{"compound": "MgAu8Ga2 intermetallic", "space_group": "C2/m", "system": "(110)-oriented surface, 7.7 Å film", "method": "DFT-PBEsol", "WF [eV]": 5.00}
{"compound": "In4Ga2B2As7N", "space_group": "Cm", "system": "middle pair", "method": "DFT-PBEsol", "remark": "doubtful: the reference from which the result counts may be unsound", "pair interaction energy (negative = attractive) [eV]": -1.152}
{"compound": "ordered Hf0.75Zr0.25O2", "space_group": "I-42m", "method": "DFT-HSE06", "calculated widest DOS gap near the Fermi level E_F [eV]": 6.155, "calculated gap between the highest occupied and lowest unoccupied levels [eV]": 6.155}
{"compound": "calcium gold aluminum germanide Ca3AuAl3Ge2", "space_group": "P31m", "system": "neutral aluminum-on-calcium antisite, 27-atom cell, from the pure elements", "method": "PET-MAD-S 1.6 (machine-learned potential)", "formation energy [eV]": 2.22}
{"compound": "Nb2CSi", "space_group": "P63/mmc", "system": "(11-20)-oriented surface, 6.4 Å film", "method": "r2SCAN+D3(BJ)+SOC", "WF [eV]": 3.97}
{"compound": "IrAgCu6 intermetallic", "space_group": "P4/mmm", "method": "MS-PBEl", "near-Fermi-level density of states (DOS, window half-width ≈ 0.4 eV) [states/eV per atom]": 0.621}
{"compound": "SnGe2Si2", "space_group": "P-1", "system": "Al substituting for Sn, 1 in 6", "method": "WC", "remark": "doubtful: it includes the strain energy of another functional's geometry", "ΔE_sub [eV]": 0.08}
{"compound": "Sr3Sc2Cu2O5Se2", "space_group": "I4/mmm", "system": "neutral vacant scandium site, 28-atom cell", "method": "r2SCAN+D3(BJ)-ATM", "remark": "doubtful: the moment doesn't fit the electron count, so bands are partly filled on this k-mesh", "net spin magnetisation per cell [μB]": 0.867, "maximum site-projected spin moment [μB]": 0.377}